First-principles data

substitutional defect Rh_Pt in an unsupported 1T-PtSe2 sheet one monolayer thick
functional: r2SCAN+rVV10
most stable charge with Fermi level in mid gap: -1 e

Pb single atom on pristine 1T-phase PtSe2 monolayer, free-standing
functional: RPBE on r2SCAN+rVV10 geometries
remark: not checked against measurements
barrier to pass through the sheet from where it lands: 2.15 eV
barrier to pass through the sheet from its deepest site: 2.25 eV

amorphous phase of In-Ga-Zn-O with 4:2:3 cation stoichiometry, Ga atom (bonded to 4 O; 3.96 Å from the defect) at interstitial H (charge +1; as a hydroxyl; nearest metals Zn at 2.5 Å, Zn at 2.7 Å, Zn at 2.8 Å, In at 2.9 Å and Ga at 3.6 Å)
functional: LAK on r2SCAN geometries
remark: such values missed their lab check; a learned potential made the glass
quadrupole coupling C_Q of ⁷¹Ga: -19.7 MHz

amorphous form of In2O3, O atom (bonded to 3 In at 2.07 to 2.17 Å), melt-quench model no. 1, without defects
functional: LAK on r2SCAN geometries
remark: such values missed their lab check; a learned potential made the glass
quadrupole coupling C_Q of ¹⁷O: 5.55 MHz

polar orthorhombic hafnium dioxide [Pca21], Hf vacancy, spin magnetic moments of 0 and 1 μB in charge states 0 and -1, respectively
functional: HISS
remark: the same atoms are lower as another defect; this method missed its lab check
transition level above valence band (0/-1): 2.13 eV
transition level below conduction band (0/-1): 4.84 eV

ZrO2:Y,Ge (P21/c monoclinic), Y on 6.25% and Ge on 3.12% of cation sites, compensating vacancies on 1.56% of O sites, zero pressure, one Zr29Y2GeO63 SQS
functional: r2SCAN+rVV10
remark: not checked against measurements
Hill bulk modulus: 170 GPa
Hill shear modulus: 84 GPa

gas-phase dissociative electron attachment e⁻ + ZnMe(O2CH) → ZnMe + O2CH⁻
functional: CCSD(T)//ωB97X-D3(BJ)
remark: not checked against measurements
thermochemical threshold energy at 0 K: 1.35 eV

Si3N4 with an overlayer of SiO2, Si atom (bonded to 4 N at 1.71 to 1.84 Å; 3.1 Å from the defect's centre; 6.9 Å into the amorphous Si3N4 from the interface) at an N vacancy (charge -2; spin moment 1 μB; 4.6 Å into the amorphous Si3N4 from the interface) in a stack
functional: PBEsol ΔSCF on HSE06 geometries
remark: atoms' shifts narrowly missed their lab check; one small model of the interface; the mean of any spin-split line; atoms move off their sites; the frozen core made Si's shifts 12% too large in test molecules
core-level Si 2p binding-energy shift (relative to the mean line inside the amorphous Si3N4 without the defect): -0.73 eV